Computed values

1. H-covered Si(111) with one adatom bound to each topmost Si, etch step (*Si)Si(OH)3 + H2O2(g) → *Si(OH) + Si(OH)4(g) (H2O2 breaking the last Si-Si back bond; once the site has reacted with 2 H2O), 1.15 nm² cell: r²SCAN+rVV10 (remark: not checked against measurements; may include the relief of strain in an etched pit) reaction energy (from the separated reactants to the separated products) -5.25 eV
2. rutile stannic oxide (P42/mnm), Mn at an interstitial site (Mn_i): HSE06 hybrid DFT (remark: a lower state may be missing; less sure for a partly filled d or f shell; the host's gap may be too narrow; this method missed its lab check) transition level above valence band (+4/+3) 0.52 eV, transition level below conduction band (+4/+3) 2.34 eV, transition level above valence band (+3/+2) 2.04 eV, transition level below conduction band (+3/+2) 0.82 eV
3. fluorinated monoclinic HfO2(-111) surface at a F coverage of 18.3 nm⁻², ligand transfer F* + GeCl4 → Cl* + GeFCl3, which hands Cl to a top Hf atom (originally bonded to 5 F and 3 O), 1.31 nm² cell: HSE06-D3(BJ)//r²SCAN+rVV10 (remark: r2SCAN+rVV10 missed its lab check on barriers; the starting site has a lower form; the surface is metastable, as it has a lower form) activation barrier (from the adsorbed state) 1.15 eV, transition-state energy (relative to the separated reactants) 0.54 eV, reverse barrier (from the adsorbed products) 0.45 eV
4. gaseous La(tBu)Cl2, name: (tert-butyl)dichlorolanthanum: ωB97M-V//ωB97X-D3(BJ) (remark: not checked against measurements) vertical ionization energy 7.77 eV, adiabatic ionization energy (the cation is rearranged) 6.94 eV, vertical electron affinity 0.82 eV, adiabatic electron affinity 0.94 eV, anion vertical detachment energy 1.01 eV
5. alpha-quartz silicon dioxide, O self-interstitial (O_i), net spin 0 μB at charge 0 and 1 μB at charge -1: HSE06 hybrid DFT (remark: a lower electronic state was found; from an extrapolated curve; such values missed their lab check) relaxation energy (charge -1, from the geometry of charge 0) 6.29 eV, Huang Rhys factor (charge -1, from the geometry of charge 0) 120
6. overall reaction Mo(C6H6)2(g) + 12 HCOOH(g) → Mo(s) + 24 CO(g) + 18 H2(g): ωB97M(2) with measured sublimation enthalpies (remark: the same calculation in ωB97M-V missed its lab check) reaction enthalpy at 298 K 16.90 eV
7. TiN(100) (clean surface), reaction [C2H3O2]* + MoOF4 → F* + [C2H3O2]MoOF3* at a full inhibitor layer of acetic acid (bound by AcOH → C2H3O2* + ½ H2; 5.6 per nm²), 1.78 nm² cell, gas at 10 Pa: transition-state theory on optB88-vdW//r²SCAN+rVV10 (remark: not checked against measurements; each molecule is taken to wait as the bound ion; its electronic state is in doubt; the adsorbed precursor is ionized, so this holds only at about one per cell; the product can fall back, so it assumes a further step that takes 1 s; with estimated vibrations) log10 of the net rate per site in s⁻¹, ignoring competing reactions (250 °C) -3.8, log10 of the net rate per site in s⁻¹, ignoring competing reactions (400 °C) -6.1, log10 of the net rate per site in s⁻¹, ignoring competing reactions (550 °C) -7.5
8. aqueous [Mn(C6H4N3)(H2O)5]⁺, octahedral, sextet, ligand bound by 1 ring N; ligand, in any protonation state: benzotriazole: B3LYP-D4/C-PCM with no outer waters (remark: a structure keeps a stray imaginary mode) highest harmonic wavenumber 3831 cm-1